Computed values

Q: What does r2SCAN+rVV10//rev-vdW-DF2 give for the reaction Ru(dmbd)(CO)3* → Ru(CO)3* + dmbd* on Ru(10-15) precovered with 5.9 CO per nm² (1.69 nm² cell, dmbd: 2,3-dimethylbutadiene) (remark: the same calculation in rev-vdW-DF2 missed its lab check on clean surfaces' barriers; no saddle was found on the path)?
A: The Ea along the proposed path (from the adsorbed reactant) is 1.26 eV.

Task: estimate the r2SCAN result for an O atom (bonded to 3 Ga at 1.90 to 1.95 Å) in amorphous In-Ga mixed oxide with a molar In-to-Ga ratio of 1:5 (defect-free, quenched sample 3) (remark: such values missed their lab check; a learned potential made the glass).
Answer: ¹⁷O QCC (C_Q) 6.60 MHz and electric field gradient asymmetry parameter 0.10

Q: What does ωB97M-V//ωB97X-D3(BJ) give for the gas-phase dissociation VCl3(NiPr2)⁺ → VCl2(NiPr2)⁺ (rearranged) + Cl (remark: not checked against measurements; the double hybrid and the other functionals disagree; a ground state's spin is unsure; the ion is at best metastable)?
A: The 0 K dissociation energy is 2.69 eV.

Q: What does harmonic transition-state theory on rev-vdW-DF2 give for the reaction chd* → cyclo[CH2CHCHCHCHCH]* + H* on Rh(111) precovered with 1.3 hfac per nm² (1.57 nm² cell, chd: 1,3-cyclohexadiene, hfac: hexafluoroacetylacetonate) (remark: this method missed its lab check on clean surfaces' barriers; any barrier to entering the layer is left out; may be too fast, as any rise to the separated fragments isn't counted)?
A: The log10 of the reactive sticking coefficient at 300 °C, neglecting site blocking by the layer is 0.0.

Task: estimate the ωB97M-V/SMD//B3LYP-D4 result for Si–Si bond scission by OH⁻ in water for the silicon model cluster Si(SiH3)(OH)2–SiH3 (2 further explicit waters, etchant at 1 mol/L, associative path) (remark: this method missed its lab check).
Answer: ΔG(separated reactants → product complex) at 25 °C -137.1 kJ mol⁻¹

Task: estimate the G0W0@ωB97X-D3(BJ)//ωB97X-D3(BJ) result for gaseous Pd(PF3)2 (name: bis(trifluorophosphine)palladium) (remark: not checked against measurements).
Answer: BE of occupied level 7 (levels counted from the highest, degeneracies grouped) 15.9 eV, BE of occupied level 8 (levels counted from the highest, degeneracies grouped) 16.4 eV, BE of occupied level 9 (levels counted from the highest, degeneracies grouped) 17.5 eV, BE of occupied level 10 (levels counted from the highest, degeneracies grouped) 18.7 eV, BE of occupied level 11 (levels counted from the highest, degeneracies grouped) 19.5 eV and BE of occupied level 12 (levels counted from the highest, degeneracies grouped) 22.7 eV

Task: estimate the r2SCAN+rVV10//rev-vdW-DF2 result for CFO* dissociation to CO* + F* at the (100) surface of iridium (remark: the same calculation in rev-vdW-DF2 missed its lab check).
Answer: forward activation barrier from the adsorbed reactant 0.49 eV

Q: What does r2SCAN give for the Va_As-H_i associate in cubic BAs (F-43m) (charge +1, C3v symmetry, further mode above the host's phonon bands: the highest of 2, largest on a B with 3 As as neighbours)?
A: The harmonic vibrational wavenumber is 751 cm⁻¹.

Task: estimate the ωB97M-V/SMD//B3LYP-D4 result for H3O⁺-mediated Ge–O bond hydrolysis in Ge(OH)3–OGe(OH)3 (GeO2 cluster model) in aqueous solution (2 further explicit waters, etchant at 1 mol/L, an alternative to the lowest path found, associative path) (remark: this method missed its lab check; probably too high, as the hydronium must stay beside the bond).
Answer: effective activation Gibbs energy at 25 °C (maximum rise above the lowest preceding minimum, reactants included) 51.7 kJ mol⁻¹

Q: What does harmonic transition-state theory on optB88-vdW//rev-vdW-DF2 give for the reaction Si2H6* → 2 SiH3* on Ni/Si-terminated NiSi(111) precovered with 8.6 CO per nm² (1.16 nm² cell) (remark: the same calculation in rev-vdW-DF2 missed its lab check on clean surfaces' barriers; the surface itself rearranges; the layer rearranges into a higher form than its reference, and a lower one may exist; the saddle has no imaginary mode on a rigid slab; DFT didn't follow the whole path)?
A: The 300 °C reverse rate constant per site at unit coverages, log10(k/s⁻¹) is -12.1.

Task: estimate the r2SCAN+rVV10 result for Nb(110) + 4.3 O/nm² (adsorbed on the bare surface) (0.92 nm² cell).
Answer: back bonds broken per computational cell 0

Task: estimate the r2SCAN+rVV10 result for the Ruddlesden–Popper (RP) compound Sr4Zr3O10 ((001) film at 0% biaxial strain, space group P21/c) (remark: not checked against measurements; the Ruddlesden-Popper cell can't hold tilts that may lower it).
Answer: effective CN of Zr atoms 6, maximum displacement d_max of Zr from its ideal site 0.10 Å and maximum displacement d_max of O from its ideal site 0.44 Å

Q: What does CCSD(T)//ωB97X-D3(BJ) give for the gas-phase conversion of IrCl3 to Ir(NH2NH)Cl2 via protonolysis by N2H4 with release of HCl (remark: the same calculation in ωB97M-V missed its lab check on transition metals' reaction enthalpies; strong spin-orbit coupling is left out)?
A: The heat of reaction ΔH at 298 K is -89.8 kJ mol⁻¹.

Q: What does rev-vdW-DF2//r2SCAN+rVV10 give for the reaction Hf* + 4 F* + CH4(g) → Hf vacancy + HfF3(CH3)(g) + HF(g) at a top Hf atom (originally bonded to 6 F) on HfF4(-111) (1.78 nm² cell) (remark: r2SCAN+rVV10 missed its lab check on which materials etch)?
A: The total reaction energy per atom removed is 4.55 eV.

Q: What does r2SCAN give for Rh2Si (Pnma) (Co2Si-type structure, axes b < a < c, in shear on (010) along [100], other stresses relaxed)?
A: The energy increase ΔE relative to the unsheared crystal at 1.4% shear strain is 1.1 meV atom⁻¹, the energy increase ΔE relative to the unsheared crystal at 3.5% shear strain is 6.8 meV atom⁻¹, the energy increase ΔE relative to the unsheared crystal at 7% shear strain is 26.5 meV atom⁻¹, the energy increase ΔE relative to the unsheared crystal at 10.5% shear strain is 57.3 meV atom⁻¹, the energy increase ΔE relative to the unsheared crystal at 12.2% shear strain is 75.6 meV atom⁻¹ and the energy increase ΔE relative to the unsheared crystal at 14% shear strain is 94.8 meV atom⁻¹.

Q: What does HSE06-D3(BJ)//r2SCAN+rVV10 give for the reaction In* + 3 F* + NMe3(g) → In vacancy + InF3(NMe3)(g) at a top In atom (originally bonded to 3 O and 3 F) on fluorinated (111) facet of bixbyite In2O3 carrying 3.4 F per square nanometre (1.78 nm² cell) (remark: not checked against measurements)?
A: The total reaction energy per atom removed is 4.49 eV.